Calculated properties

amorphous In-Zn-O with In:Zn = 1:5, O atom (bonded to 4 Zn; 3.17 Å from the defect) at an O vacancy (charge 0; the missing O was bonded to 1 In and 3 Zn; nearest metals Zn at 1.7 Å, Zn at 1.9 Å, Zn at 2.0 Å, In at 2.6 Å and Zn at 3.1 Å) | HSE06 on r2SCAN geometries (remark: such values missed their lab check; a learned potential made the glass; it may ionize in a larger cell; the sign means little, as η is near 1) | electric quadrupole coupling constant C_Q of the O-17 nucleus: -1.89 MHz
non-crystalline In–Ga–Zn oxide with [In]:[Ga]:[Zn] = 1:4:1, O atom (bonded to 3 Ga; 2.84 Å from the defect) at an O vacancy (charge +2; the missing O was bonded to 3 Ga; nearest metals Ga at 2.4 Å, Ga at 2.7 Å, Ga at 2.9 Å, Ga at 3.3 Å and Ga at 3.5 Å) | r2SCAN (remark: such values missed their lab check; a learned potential made the glass) | electric quadrupole coupling constant C_Q of the O-17 nucleus: 4.74 MHz | asymmetry η_Q of the quadrupole coupling tensor: 0.34
non-crystalline In–Ga–Zn oxide with [In]:[Ga]:[Zn] = 1:2:1, O atom (bonded to 1 In and 3 Zn; 3.64 Å from the defect) at interstitial H (charge -1; as H on metal; nearest metals Zn at 1.7 Å, Ga at 1.9 Å, Zn at 2.4 Å, Ga at 2.5 Å and In at 3.4 Å) | HSE06 on r2SCAN geometries (remark: such values missed their lab check; a learned potential made the glass; usually not the lowest form at this charge) | electric quadrupole coupling constant C_Q of the O-17 nucleus: -2.52 MHz
amorphous Ga-Zn-O with Ga:Zn = 1:2, O atom (bonded to 4 Zn; 2.66 Å from the defect) at interstitial H (charge +1; as a hydroxyl; nearest metals Ga at 2.5 Å, Zn at 2.6 Å, Zn at 2.7 Å, Ga at 2.8 Å and Zn at 3.0 Å) | HSE06 on r2SCAN geometries (remark: such values missed their lab check; a learned potential made the glass; includes a lasting rearrangement of the glass) | electric quadrupole coupling constant C_Q of the O-17 nucleus: -1.93 MHz
amorphous In-Zn-O with In:Zn = 5:1, O atom (bonded to 3 In and 1 Zn; 3.26 Å from the defect) at an O vacancy (charge 0; the missing O was bonded to 2 In and 2 Zn; nearest metals In at 1.6 Å, Zn at 1.9 Å, In at 2.2 Å, Zn at 2.7 Å and In at 3.8 Å) | HSE06 on r2SCAN geometries (remark: such values missed their lab check; a learned potential made the glass; it may ionize in a larger cell) | electric quadrupole coupling constant C_Q of the O-17 nucleus: -2.00 MHz
amorphous InGaZnO4 of low density (5.24 g/cm³), O atom (bonded to 1 In, 1 Ga and 1 Zn; 3.76 Å from the defect) at interstitial H (charge +1; as a hydroxyl; nearest metals Ga at 2.4 Å, Ga at 2.6 Å, In at 2.8 Å, In at 3.1 Å and Zn at 3.3 Å) | HSE06 on r2SCAN geometries (remark: such values missed their lab check; a learned potential made the glass; includes a lasting rearrangement of the glass) | electric quadrupole coupling constant C_Q of the O-17 nucleus: 5.72 MHz
non-crystalline In–Ga–Zn oxide with [In]:[Ga]:[Zn] = 3:2:1, O atom (bonded to 3 In and 1 Ga at 1.90 to 2.36 Å), non-defective cell, melt-quench realization 4 | r2SCAN with semicore states (remark: such values missed their lab check; a learned potential made the glass) | electric quadrupole coupling constant C_Q of the O-17 nucleus: -1.98 MHz
amorphous In-Ga-O with In:Ga = 1:2, O atom (bonded to 1 In and 2 Ga; 3.30 Å from the defect) at an O vacancy (charge 0; the missing O was bonded to 2 In and 1 Ga; nearest metals Ga at 1.6 Å, In at 1.7 Å, In at 2.7 Å, In at 2.9 Å and Ga at 3.4 Å) | r2SCAN (remark: such values missed their lab check; a learned potential made the glass) | electric quadrupole coupling constant C_Q of the O-17 nucleus: 5.97 MHz | asymmetry η_Q of the quadrupole coupling tensor: 0.35